Formula, Space group, System, Method, Remark, Result
unsupported 6-cation-layer HfO2 (100) slab cleaved from the antipolar Pbca phase, -, "2 adsorbed HF per face per 26 Å² surface unit cell, indices based on a 10.0 × 5.2 × 5.0 Å unit cell", r²SCAN+rVV10, not checked against measurements, "surface energy γ (mean of both faces, relative to the crystal and free HF at 0 K) -0.82 J/m²; relative energy (references: bulk monoclinic P21/c and free HF, 0 K) -201.4 meV per cation; bulk energy of the parent phase with respect to monoclinic P21/c bulk 24.0 meV per cation; energy of adsorption on the initially bare film, per HF (negative when energetically favoured) -2.622 eV"
the reaction Al(CH3)2BrCl* → Al(CH3)2Br* + Cl* on Al-terminated Al3Ti(110), -, -, harmonic transition-state theory on rev-vdW-DF2, "this method missed its lab check on barriers; the path may rise further; only an estimate, as no saddle converged; further bonds break past the saddle", log10 of the forward rate coefficient in s⁻¹ at 200 °C 6.7; log10 of the forward rate coefficient in s⁻¹ at 300 °C 7.7; log10 of the forward rate coefficient in s⁻¹ at 400 °C 8.5
amorphous InGaZnO4 cooled from the melt at 3 K/ps, -, "O atom (bonded to 1 In, 1 Ga and 1 Zn; to 2 In, 1 Ga and 1 Zn without the defect; 2.87 Å from the defect) at an O vacancy holding two H (charge +2; as one H on metal and a hydroxyl; the missing O was bonded to 1 In, 1 Ga and 1 Zn; nearest metals In at 2.0 Å, Ga at 2.0 Å, Zn at 2.5 Å, Zn at 2.9 Å and Ga at 2.9 Å)", r²SCAN, "not checked against measurements; a learned potential made the glass; without the cell's charged background, about 0.2 eV higher per unit of positive charge; with the core hole its sign may differ", initial-state ΔBE(O 1s) vs. the O mean in the defect-free film 0.56 eV; initial-state O 1s core-level shift (CLS) from the same atom's binding energy in the pristine structure 0.17 eV
lone bismuth atom on a free-standing one-layer 1H-WS2 membrane with a small pore of two neighbouring missing S columns, -, -, r²SCAN+rVV10, this method missed its lab check, "ΔETS for atom permeation, referenced to the gas-phase atom 1.86 eV; ΔETS for passing through the sheet (ref. bulk Bi) 4.40 eV; energy at the through-sheet saddle point with respect to an adatom on the defect-free sheet 2.13 eV"
Al3Zr, "I4/mmm, tetragonal", "point defect Zr_{i}, D0_23 structure", PBEsol + transition-state theory with r²SCAN vibrations, the same calculation in r2SCAN missed its lab check on diffusion in compounds; its lowest form is Zr on Al's site plus Al interstitial, log10 of the defect diffusivity in the basal plane in cm²/s at 300 °C -15.9
Cu, "Fm-3m, cubic", point defect B_{i}, r²SCAN + defect scattering theory, -, dilute-limit defect resistivity per at.% 4.74 μΩ cm per at.%
short-circuited Mo(110)/Hf0.5Zr0.5O2(001)/Mo(110) capacitor with a polar Pca2_1 film, -, "8 cation planes thick, ordered alloy, bcc Mo strained to fit the film, abrupt single-domain model, polarization counted from cubic fluorite, with 1 O added for each outermost cation at its top interface, polarized toward the top interface, at the interface that the polarization points toward", r²SCAN+rVV10, not checked against measurements, "interfacial O–Mo contact density (O in the film, Mo in the electrode) 31.6 per nm²; minimum d(O–Mo) across the interface (film O, electrode Mo) 2.04 Å; mean contact distance between the film's oxygen and the electrode's molybdenum atoms 2.21 Å; interfacial Hf–Mo contact density (Hf in the film, Mo in the electrode) 15.1 per nm²; minimum d(Hf–Mo) across the interface (film Hf, electrode Mo) 2.96 Å; mean contact distance between the film's hafnium and the electrode's molybdenum atoms 3.43 Å"
outward hopping of B atoms at the Al3Sc(111) surface with Al/Sc termination, -, "areal density 1.1 B atoms/nm², from the strongest binding site no more than 2.15 Å below the surface to the strongest one on it", RPBE + harmonic transition-state theory on rescaled rev-vdW-DF2 geometries and vibrations, not checked against measurements; a host atom moved far off its site, decimal logarithm of the rate constant k in reciprocal seconds at 200 °C 4.7; decimal logarithm of the rate constant k in reciprocal seconds at 300 °C 6.2; decimal logarithm of the rate constant k in reciprocal seconds at 400 °C 7.3
"BCl3 on H-terminated 4H-SiC(0001), all top-layer Si dangling bonds capped by H", -, "molecular adsorbate, areal density 1.02 nm⁻²", r²SCAN+rVV10, -, "Q_Bader(adsorbate), net -0.01 e; shift in the local vacuum level above the surface upon adsorption -0.02 eV"
non-crystalline SiO2 with 4.1 surface OH groups per square nanometer, -, "reaction O-H* + Ru(EtCp)(dmpd) → O-Ru(EtCp)* + Hdmpd (Ru(EtCp)(dmpd) = (2,4-dimethylpentadienyl)(ethylcyclopentadienyl)ruthenium) at a full inhibitor layer of acetic acid (bound by AcOH + OH* → C2H3O2* + H2O; 3.4 per nm²), lateral cell area 1.45 nm², under 10 Pa of gas", transition-state theory on r²SCAN+rVV10, "not checked against measurements; crowded by its periodic images; from a constrained structure, not a true saddle; one patch of a glass that a learned potential made; the slab has a lower form; with estimated vibrations", "log10(r_net / s⁻¹) per site at 150 °C, competing reactions neglected -13.6; log10(r_net / s⁻¹) per site at 250 °C, competing reactions neglected -11.4; log10(r_net / s⁻¹) per site at 350 °C, competing reactions neglected -9.8"
fragmentation of adsorbed Ta(C2H4)Cl4 into TaCl4 and C2H4 adspecies on Al-terminated Al3Ta(110), -, -, rev-vdW-DF2, this method missed its lab check, "ETS − EIS, with the adsorbed reactant as initial state 0.72 eV"
Ru(0001) slab with an ordered (2×2) overlayer of O adatoms in threefold hcp positions (¼ monolayer), -, "Si atom (bonded to N and 3 C) of intact adsorbed trimethyl(pyrrolidino)silane, adsorbate coverage of 0.99 per nm²", r²SCAN ΔSCF on r²SCAN+rVV10 geometries, not checked against measurements, "initial-state part of the Si 2p3/2 shift (relative to Si bonded to N and 3 C in gaseous SiMe3(NC4H8), after adding the adsorbate-free surface's work function) 1.59 eV"
gas-phase ion-pair formation e⁻ + PhPO3H2 → Ph⁺ + PO(OH)2⁻ + e⁻, -, parent molecule: phenylphosphonic acid, r²SCAN-D4//ωB97X-D3(BJ), not checked against measurements, thermodynamic threshold energy at 0 K 10.10 eV
gaseous ZnMe2(NCMe)⁻, -, "doublet, anion of: (acetonitrile)dimethylzinc", ωB97X-D3(BJ), the ion is at best metastable, Zn–C distance (center to ligand) 2.023 Å; interatomic distance d(Zn-N) 1.996 Å; C-Zn-C bond angle 136 °; C-Zn-N bond angle 112 °
"H-capped silicon (100)-(2×1) surface, one H on each atom of the dimers", -, "reaction Si-H* + Ru(C6H6)(chd) → Si-Ru(C6H6)(chd·H)* (Ru(C6H6)(chd) = (benzene)(1,3-cyclohexadiene)ruthenium), lateral cell area 1.18 nm², under 10 Pa of gas", transition-state theory on optB88-vdW//r²SCAN+rVV10, r2SCAN+rVV10 missed its lab check on sticking probabilities; a lower path may exist; with estimated vibrations, "Arrhenius parameter Ea for the rate constant from the adsorbed state at 250 °C 1.43 eV; log10(k/s⁻¹) from the adsorbed state at 250 °C -1.4; decadic logarithm of the reverse reaction rate constant, k in s⁻¹, at 250 °C 1.2; log₁₀ of the forward reaction rate per surface site (s⁻¹) at 250 °C, back reaction ignored -8.4"
isolated slab with 6 metal-atom layers built from bulk ferroelectric Pca21 ZrO2 in the (010) orientation, -, "polar axis [001], HCl-covered surfaces (1 HCl/27 Å² each)", PBEsol on r²SCAN+rVV10 geometries, not checked against measurements, "surface energy γ (mean of both faces, relative to the crystal and free HCl at 0 K) 0.57 J/m²; relative energy (references: bulk monoclinic P21/c and free HCl, 0 K) 211.7 meV per cation; bulk energy of the parent phase with respect to monoclinic P21/c bulk 52.3 meV per cation; energy of adsorption on the initially bare film, per HCl (negative when energetically favoured) -1.904 eV"
Si–H bond rupture in aqueous medium with F⁻ as the etching species (SiGe represented by the cluster Si(GeH3)3–H), -, "3 added explicit waters, c(etchant) = 1 mol/L, along the associative path", PBE0-D3(BJ)/SMD//B3LYP-D4, this method missed its lab check; the change with temperature is unreliable, log10 of the per-bond transition state theory rate in s⁻¹ at 80 °C in 1 M etchant -6.6
N on O's site in amorphous Ga-Zn oxide (Ga:Zn = 1:2), -, "at an O site originally bonded to Zn at 1.96 Å, Zn at 1.97 Å, Zn at 1.99 Å, Zn at 2.00 Å", DD-PBE0, "a learned potential made the glass; not checked against measurements, and a related check on crystals missed; a single hole may be bound too weakly; one site in one model", (+/0) level's depth below the conduction band minimum 2.56 eV; (0/−) level's depth below the conduction band minimum 1.49 eV; (+/0) level relative to the valence band maximum 1.58 eV; (0/−) level relative to the valence band maximum 2.65 eV
the reaction cyclo[C(CHC)CHCHCHCH]* + O* → cyclo[C(CC)CHCHCHCH]* + OH* on Mo(110), -, -, optB88-vdW//rev-vdW-DF2, not checked against measurements, "reaction energy relative to isolated adsorbed species, without coadsorbate interactions 0.97 eV"
gas-phase dissociative electron attachment e⁻ + AgCp → Ag⁻ + Cp, -, -, B2GP-PLYP-D3(BJ)//ωB97X-D3(BJ), not checked against measurements, thermodynamic threshold energy at 0 K 0.47 eV
unimolecular decomposition of the free IrBr3 cation to Br + IrBr2⁺, -, -, ωB97M-V//ωB97X-D3(BJ), not checked against measurements; a ground state's spin is unsure, D(0 K) 2.30 eV
gas-phase reaction Fe(dmae)3 → Fe(dmae)2 + dmae, -, dmae: 2-dimethylaminoethoxo, a collision-limit estimate on ωB97M(2)//PBE0-D3(BJ), not checked against measurements; a ground state's spin is unsure, upper bound on log10(k∞/s⁻¹) at 200 °C -8.2; upper bound on log10(k∞/s⁻¹) at 300 °C -3.0; upper bound on log10(k∞/s⁻¹) at 400 °C 0.5
clean C54-TiSi2(001), -, "bis(acetylacetonato)dicarbonylruthenium adsorbed, lateral cell area 1.57 nm², under 10 Pa of gas", transition-state theory on r²SCAN+rVV10, "not checked against measurements; a lower, reacted state exists; includes a rearrangement of the surface; the adsorbed molecule has a nearly broken bond; the slab has a lower form", "lg θeq for molecular adsorption at 250 °C, with no reactions considered 0.0"
amorphous 3:1:2 indium-gallium-zinc oxide, -, "Ga atom (bonded to 5 O; 3.14 Å from the defect) at an O vacancy (charge 0; the missing O was bonded to 2 In and 1 Ga; nearest metals In at 1.7 Å, In at 2.3 Å, Ga at 2.4 Å, Ga at 3.1 Å and Zn at 3.5 Å)", r²SCAN, such values missed their lab check; a learned potential made the glass; it may ionize in a larger cell, ⁷¹Ga C_Q -18.9 MHz; electric field gradient asymmetry parameter 0.78